Calculated properties

crystal & space group & functional & result \\
\hline
cubic TiFe$_4$Au & F$\bar{4}$3m, #216 & DFT-r2SCAN & unscreened plasma frequency 3.42 eV; square root of the mean-square Fermi velocity 3.74 ×10⁵ m/s; figure of merit ρ$_{0λ}$ 20.7 ×10⁻¹⁶ Ω m²; current spin polarisation P 63 % \\
tetragonal LiPd$_2$In & I4/mmm, #139 & DFT-r2SCAN & unscreened plasma frequency 6.89 eV; square root of the mean-square Fermi velocity 11.2 ×10⁵ m/s; figure of merit ρ$_{0λ}$ 11.9 ×10⁻¹⁶ Ω m²; minimum unscreened plasma frequency 5.92 eV; ħω_p (max) 8.50 eV; resistivity–mean free path product along the best axis 7.87 ×10⁻¹⁶ Ω m² \\
tetragonal YMg$_4$Au$_2$ & P4$_2$/mnm, #136 & DFT-r2SCAN & unscreened plasma frequency 4.54 eV; square root of the mean-square Fermi velocity 5.42 ×10⁵ m/s; figure of merit ρ$_{0λ}$ 14.2 ×10⁻¹⁶ Ω m²; minimum unscreened plasma frequency 3.93 eV; ħω_p (max) 5.56 eV; resistivity–mean free path product along the best axis 10.5 ×10⁻¹⁶ Ω m² \\
rhombohedral Ba$_6$PdAgAu$_2$ & R3, #146 & DFT-r2SCAN & unscreened plasma frequency 1.80 eV; square root of the mean-square Fermi velocity 2.86 ×10⁵ m/s; figure of merit ρ$_{0λ}$ 46.7 ×10⁻¹⁶ Ω m²; minimum unscreened plasma frequency 1.65 eV; ħω_p (max) 2.08 eV; resistivity–mean free path product along the best axis 39.0 ×10⁻¹⁶ Ω m² \\
SmRh2Sn4 & Pnma & DFT-r2SCAN & unscreened plasma frequency 2.88 eV; square root of the mean-square Fermi velocity 4.78 ×10⁵ m/s; figure of merit ρ$_{0λ}$ 31.2 ×10⁻¹⁶ Ω m²; minimum unscreened plasma frequency 1.33 eV; ħω_p (max) 4.20 eV; resistivity–mean free path product along the best axis 15.9 ×10⁻¹⁶ Ω m² \\
tetragonal La$_2$Pd$_5$Ag & I4/mmm, #139 & DFT-r2SCAN & unscreened plasma frequency 4.20 eV; square root of the mean-square Fermi velocity 9.32 ×10⁵ m/s; figure of merit ρ$_{0λ}$ 26.2 ×10⁻¹⁶ Ω m²; minimum unscreened plasma frequency 4.02 eV; ħω_p (max) 4.28 eV; resistivity–mean free path product along the best axis 25.2 ×10⁻¹⁶ Ω m² \\
orthorhombic LaInAl & Immm, #71 & DFT-r2SCAN & unscreened plasma frequency 3.47 eV; square root of the mean-square Fermi velocity 5.09 ×10⁵ m/s; figure of merit ρ$_{0λ}$ 22.0 ×10⁻¹⁶ Ω m²; minimum unscreened plasma frequency 2.69 eV; ħω_p (max) 3.90 eV; resistivity–mean free path product along the best axis 18.8 ×10⁻¹⁶ Ω m² \\
orthorhombic TiTa$_2$NbB$_4$ & Pmm2, #25 & DFT-r2SCAN & unscreened plasma frequency 3.96 eV; square root of the mean-square Fermi velocity 5.36 ×10⁵ m/s; figure of merit ρ$_{0λ}$ 17.7 ×10⁻¹⁶ Ω m²; minimum unscreened plasma frequency 3.34 eV; ħω_p (max) 4.78 eV; resistivity–mean free path product along the best axis 12.8 ×10⁻¹⁶ Ω m² \\
Sc3PtGa2AlGe2 & Amm2 & DFT-r2SCAN & unscreened plasma frequency 3.13 eV; square root of the mean-square Fermi velocity 3.80 ×10⁵ m/s; figure of merit ρ$_{0λ}$ 20.8 ×10⁻¹⁶ Ω m²; minimum unscreened plasma frequency 2.81 eV; ħω_p (max) 3.36 eV; resistivity–mean free path product along the best axis 18.2 ×10⁻¹⁶ Ω m² \\
hexagonal La$_3$RuTl & P6$_3$/m, #176 & DFT-r2SCAN & unscreened plasma frequency 1.82 eV; square root of the mean-square Fermi velocity 3.10 ×10⁵ m/s; figure of merit ρ$_{0λ}$ 51.9 ×10⁻¹⁶ Ω m²; minimum unscreened plasma frequency 1.71 eV; ħω_p (max) 2.02 eV; resistivity–mean free path product along the best axis 43.0 ×10⁻¹⁶ Ω m² \\
monoclinic Mn$_2$Rh$_4$Ir$_3$ & C2/m, #12 & DFT-r2SCAN & unscreened plasma frequency 3.04 eV; square root of the mean-square Fermi velocity 2.26 ×10⁵ m/s; figure of merit ρ$_{0λ}$ 13.1 ×10⁻¹⁶ Ω m²; minimum unscreened plasma frequency 2.68 eV; ħω_p (max) 3.34 eV; resistivity–mean free path product along the best axis 10.8 ×10⁻¹⁶ Ω m² \\
CaMg6Al & Amm2 & DFT-r2SCAN & unscreened plasma frequency 5.15 eV; square root of the mean-square Fermi velocity 7.33 ×10⁵ m/s; figure of merit ρ$_{0λ}$ 14.3 ×10⁻¹⁶ Ω m²; minimum unscreened plasma frequency 4.97 eV; ħω_p (max) 5.35 eV; resistivity–mean free path product along the best axis 13.1 ×10⁻¹⁶ Ω m² \\
orthorhombic CaAg$_2$Au & Cmcm, #63 & DFT-r2SCAN & unscreened plasma frequency 4.81 eV; square root of the mean-square Fermi velocity 7.90 ×10⁵ m/s; figure of merit ρ$_{0λ}$ 17.8 ×10⁻¹⁶ Ω m²; minimum unscreened plasma frequency 3.61 eV; ħω_p (max) 5.97 eV; resistivity–mean free path product along the best axis 12.6 ×10⁻¹⁶ Ω m² \\
MoMn2GeN & P4/mbm & DFT-r2SCAN & unscreened plasma frequency 3.08 eV; square root of the mean-square Fermi velocity 3.01 ×10⁵ m/s; figure of merit ρ$_{0λ}$ 16.5 ×10⁻¹⁶ Ω m²; minimum unscreened plasma frequency 2.78 eV; ħω_p (max) 3.23 eV; resistivity–mean free path product along the best axis 15.4 ×10⁻¹⁶ Ω m² \\
NpOsSi & Pnma & DFT-r2SCAN & unscreened plasma frequency 1.24 eV; square root of the mean-square Fermi velocity 1.31 ×10⁵ m/s; figure of merit ρ$_{0λ}$ 46.6 ×10⁻¹⁶ Ω m²; minimum unscreened plasma frequency 0.73 eV; ħω_p (max) 1.73 eV; resistivity–mean free path product along the best axis 26.6 ×10⁻¹⁶ Ω m² \\
hexagonal NbCr$_2$ & P6$_3$/mmc, #194 & DFT-r2SCAN & unscreened plasma frequency 2.39 eV; square root of the mean-square Fermi velocity 1.82 ×10⁵ m/s; figure of merit ρ$_{0λ}$ 16.8 ×10⁻¹⁶ Ω m²; minimum unscreened plasma frequency 2.31 eV; ħω_p (max) 2.55 eV; resistivity–mean free path product along the best axis 13.4 ×10⁻¹⁶ Ω m² \\
monoclinic Sr$_2$Ni$_2$Ge & C2/c, #15 & DFT-r2SCAN & unscreened plasma frequency 2.31 eV; square root of the mean-square Fermi velocity 2.63 ×10⁵ m/s; figure of merit ρ$_{0λ}$ 26.9 ×10⁻¹⁶ Ω m²; minimum unscreened plasma frequency 1.32 eV; ħω_p (max) 3.51 eV; resistivity–mean free path product along the best axis 12.6 ×10⁻¹⁶ Ω m² \\
MgFe4Rh5 & P4/mmm & DFT-r2SCAN & unscreened plasma frequency 4.73 eV; square root of the mean-square Fermi velocity 5.00 ×10⁵ m/s; figure of merit ρ$_{0λ}$ 16.7 ×10⁻¹⁶ Ω m²; minimum unscreened plasma frequency 3.57 eV; ħω_p (max) 5.21 eV; resistivity–mean free path product along the best axis 12.8 ×10⁻¹⁶ Ω m² \\
trigonal Pt$_4$Cu$_3$Al$_2$ & P$\bar{3}$m1, #164 & DFT-r2SCAN & unscreened plasma frequency 5.73 eV; square root of the mean-square Fermi velocity 9.17 ×10⁵ m/s; figure of merit ρ$_{0λ}$ 14.1 ×10⁻¹⁶ Ω m²; minimum unscreened plasma frequency 3.98 eV; ħω_p (max) 6.43 eV; resistivity–mean free path product along the best axis 11.4 ×10⁻¹⁶ Ω m² \\
hexagonal LaIr$_3$Ga$_2$ & P6/mmm, #191 & DFT-r2SCAN & unscreened plasma frequency 5.44 eV; square root of the mean-square Fermi velocity 5.75 ×10⁵ m/s; figure of merit ρ$_{0λ}$ 11.2 ×10⁻¹⁶ Ω m²; minimum unscreened plasma frequency 3.44 eV; ħω_p (max) 8.06 eV; resistivity–mean free path product along the best axis 5.77 ×10⁻¹⁶ Ω m² \\
monoclinic Co$_4$MnS$_8$ & C2/m, #12 & DFT-r2SCAN & unscreened plasma frequency 1.79 eV; square root of the mean-square Fermi velocity 2.22 ×10⁵ m/s; figure of merit ρ$_{0λ}$ 37.7 ×10⁻¹⁶ Ω m²; minimum unscreened plasma frequency 1.70 eV; ħω_p (max) 1.91 eV; resistivity–mean free path product along the best axis 33.5 ×10⁻¹⁶ Ω m² \\
Sr2CaInO & P4/mmm & r2SCAN+rVV10 & unscreened plasma frequency 2.98 eV; square root of the mean-square Fermi velocity 4.58 ×10⁵ m/s; figure of merit ρ$_{0λ}$ 27.5 ×10⁻¹⁶ Ω m²; minimum unscreened plasma frequency 2.46 eV; ħω_p (max) 3.80 eV; resistivity–mean free path product along the best axis 15.9 ×10⁻¹⁶ Ω m² \\
orthorhombic Y$_4$NiGa$_3$ & Pmm2, #25 & DFT-r2SCAN & unscreened plasma frequency 2.70 eV; square root of the mean-square Fermi velocity 3.12 ×10⁵ m/s; figure of merit ρ$_{0λ}$ 22.0 ×10⁻¹⁶ Ω m²; minimum unscreened plasma frequency 1.48 eV; ħω_p (max) 3.37 eV; resistivity–mean free path product along the best axis 14.5 ×10⁻¹⁶ Ω m² \\
tetragonal BaYCu$_2$O$_5$ & P4/mmm, #123 & DFT-r2SCAN & unscreened plasma frequency 0.35 eV; square root of the mean-square Fermi velocity 1.41 ×10⁵ m/s; figure of merit ρ$_{0λ}$ 624 ×10⁻¹⁶ Ω m²; minimum unscreened plasma frequency 0.09 eV; ħω_p (max) 0.42 eV; resistivity–mean free path product along the best axis 429 ×10⁻¹⁶ Ω m² \\